First-principles data

PET-OMat-S+D3(BJ) (machine-learned potential) gives the (11-20) surface of Na5HCl4 in R-3m (5.8 Å film) a surface energy γ of 0.49 J m-2.
r2SCAN0 predicts that Al2Ga2SeTe5 in P1 (remark: doubtful) has a theoretical band gap Eg of 1.85 eV.
DFT-PBEsol gives v_{Hf}× in HfPt7 in C2/m (supercell of 32 atoms, under platinum-rich conditions) an energy of formation of 0.69 eV.
DFT (r2SCAN) predicts that Au2Cu3Al2 (001) in C2/m (18.9 Å thick) has a DOS near EF (about ±0.2 eV) of 0.307 states/eV per atom.